At the r²SCAN on HSE06 geometries level, the O_i–Hf_In pair in monoclinic InGaZnO4 (P2/m, monoclinic) (Ga and Zn ordered in rows, charge 0, spin 1/2, on the In site with 6 O at a mean 2.19 Å, about Cs symmetry, nucleus: Ga with 5 O at 1.87 to 2.16 Å, 4.45 Å from the atom with the most spin, mean of 2 alike) (remark: this charge is never the stable one) shows a ⁶⁹Ga nuclear quadrupole coupling eQV_zz/h of 10.2 MHz and an integrated spin magnetization in the atom's Voronoi volume of 0.000 electrons.
At the transition-state theory on r²SCAN+rVV10 level, MoCl5 adsorbed on a full inhibitor layer of aniline (bound by aniline → C6H6N* + ½ H2; 1.9 per nm²) on bare Ru(0001) (1.57 nm² cell, gas at 10 Pa) (remark: not checked against measurements; the inhibitors move aside, over an unknown barrier; with estimated vibrations) shows a log10(equilibrium coverage) of the molecularly adsorbed species at 400 °C, as a fraction of sites and with reactions neglected of 0.0.
According to HSE06, N on Si's site next to a vacancy of Si in diamond cubic Si (Fd-3m) (net spin 1 μB at charge 0 and 0 μB at charge -1) (remark: the spin is unsure) has a (0/-) acceptor level above the valence band of 0.79 eV and a (0/-) acceptor level below the conduction band of 0.35 eV.
According to ωB97X-D3(BJ), gaseous SbH2(NEtMe)⁻ (doublet, anion of: (ethylmethylamido)dihydridoantimony) (remark: the ion is at best metastable) has an E_ZPE of 3.271 eV.
According to rev-vdW-DF2, AlH2(N(CH3)2) adsorbed on Mo(110) has a change in zero-point energy upon adsorption of 0.02 eV, a net QTAIM charge on the adsorbate of -0.25 e, a Δφ on adsorption at 1.12 nm² per adsorbate of -0.77 eV and a highest harmonic wavenumber of the adsorbate of 2985 1/cm.
At the r²SCAN molecular dynamics level, a recoiling O atom in HfO2 (monoclinic baddeleyite structure, axes a < b < c, β = 99°, bonded to 3 Hf, 192-atom cell at 0 K, kicked about 3° off the line of one of its bonds, away from that neighbour, 33° from pointing at a bonded neighbour, 112° from the c axis, on a line that passes 1.0 Å from the O atom 2.3 Å ahead) (remark: not checked against measurements) shows a stored energy E_stored of the relaxed displacement damage from a primary knock-on atom of 29.7 eV of 4.83 eV.
At the CCSD(T)//ωB97X-D3(BJ) level, the gas-phase dissociative ionization e⁻ + AlCl2(OEt) → AlCl(OEt)⁺ + Cl + 2 e⁻ (remark: not checked against measurements) shows a 0 K thermochemical threshold energy of 12.26 eV.
According to ωB97M-V//r²SCAN+rVV10 with a CCSD(T) cluster correction, the reaction O-H* + SiH3Cl → O-SiH2Cl* + H2 on amorphous SiO2 film surface with an areal OH density of 4.1/nm² (1.45 nm² periodic slab model) (remark: not checked against measurements; one patch of a glass that a learned potential made; the slab has a lower form) has a reaction energy to the adsorbed products, relative to the separated reactants of -1.00 eV, a net reaction energy with reactants and products at infinite separation of -0.95 eV and a gaseous product desorption energy of 0.06 eV.
At the transition-state theory on r²SCAN+rVV10 level, the reaction [C4H9O3P]H* + Hf(NMe2)4 → [C4H9O3P]Hf(NMe2)3* + HNMe2 (Hf(NMe2)4 = tetrakis(dimethylamido)hafnium) at a full inhibitor layer of butylphosphonic acid (bound by BuPO3H2 + OH* → PC4H10O3* + H2O; 5.4 per nm²) on amorphous Al2O3 film surface with an areal OH density of 7.2/nm² (10 Pa gas pressure, 1.11 nm² cell) (remark: not checked against measurements; a chelated product may be lower; a product has no bond to the surface, and might desorb; one patch of a glass that a learned potential made; other bonds change too; the reference layer relaxed to a lower form; the slab has a lower form; with estimated vibrations) shows an Arrhenius activation energy for product desorption into the gas phase at 250 °C of 0.64 eV, a log10(A_des / s⁻¹) for the gaseous product at 250 °C of 16.8 and a decadic logarithm of the rate constant for release of the gaseous product from the surface in s⁻¹ at 250 °C of 10.7.
At the r²SCAN with semicore states level, an O atom (bonded to 4 Zn at 1.94 to 2.06 Å) in Ga-Zn-O in the amorphous phase (Ga:Zn at. ratio 1:5) (pristine structure from quench run 1) (remark: such values missed their lab check; a learned potential made the glass) shows a ¹⁷O NMR quadrupolar coupling parameter C_Q of -2.74 MHz.
According to r²SCAN+rVV10//rev-vdW-DF2, CCCHCCO adsorbed on the Cu (111) facet (remark: the same calculation in rev-vdW-DF2 missed its lab check) has a formation energy relative to CH4(g), H2O(g) and H2(g) of 10.00 eV.
According to r²SCAN+rVV10//rev-vdW-DF2, Ir(CH2CHCH2)3 dissociation into Ir(CH2CHCH2)2 and CH2CHCH2 on the Si-terminated (011) surface of IrSi (lattice axes b < a < c) (remark: the same calculation in rev-vdW-DF2 missed its lab check; the barrier may be far too high, as the path may not begin at the reactant's lowest pose; DFT didn't follow the whole path) has an activation energy (Ea) relative to the adsorbed reactant state of 0.71 eV and an ETS relative to the gas-phase reactant of -1.92 eV.
According to r²SCAN+rVV10, polar orthorhombic (Pca21) HfO2 with Sn on 6.25% of the cation sites (stress-free, one quasi-random Hf30Sn2O64 cell, uniform polarization reversal through the tetragonal structure) (remark: not checked against measurements) has a switching barrier Eb of 85.0 meV per formula unit, a ΔE between final and initial polarization states, E_final − E_initial, with dopants kept on their original sites of 0.6 meV per formula unit and a spontaneous polarisation along c, taken as half the switched charge of 52.7 μC/cm².
According to harmonic transition-state theory on rev-vdW-DF2, the O-transfer step from adsorbed CO2 to the Rh(211) surface, CO2* → CO* + O* (remark: this method missed its lab check on barriers) has a log10 kf(200 °C) in s⁻¹ of 6.9, a log10 kf(300 °C) in s⁻¹ of 8.0, a log10 kf(400 °C) in s⁻¹ of 8.8, a log₁₀(k_−1/s⁻¹), reverse step, per site with θ = 1 for each reacting adsorbate, T = 300 °C of 1.3 and a log10 of the reactive sticking coefficient at 300 °C of -2.5.
According to r²SCAN-D4//ωB97X-D3(BJ), gaseous Se(NMe2)(OH) (name: (dimethylamido)(hydroxo)selenium) (remark: not checked against measurements) has a vertical ionisation energy (VIE) of 8.45 eV, an adiabatic ionization energy (AIE) of 7.52 eV, an EA (adiabatic) of 0.49 eV and an anion VDE of 1.82 eV.
According to r²SCAN+rVV10, a neutral O atom on N's site in clean GaN(10-10) surface under −3.0% in-plane strain (1.24 nm² simulation cell) (remark: the dopant has lost some of that site's bonds; the reference has a trapped carrier, so it depends on that one's depth) has a Bader charge of the O atom (in the third atomic layer) of -1.35 e.